First-principles data

PBEsol on HSE06 geometries run on monoclinic HfO2 (P21/c), Si on Hf's site next to Ta on Hf's site, charge 0, spin 1/2, about C1 symmetry, nucleus: O with 1 Si at 1.67 Å and 2 Hf at 2.13 to 2.18 Å, 1.67 Å from the atom with the most spin finished: ¹⁷O isotropic hyperfine coupling constant = -65.2 MHz, anisotropic part b of the ¹⁷O hyperfine interaction (A∥ = a_iso + 2b) = -8.33 MHz, ¹⁷O NQCC = -3.11 MHz, net unpaired spin inside the atomic Voronoi polyhedron = 0.055 electrons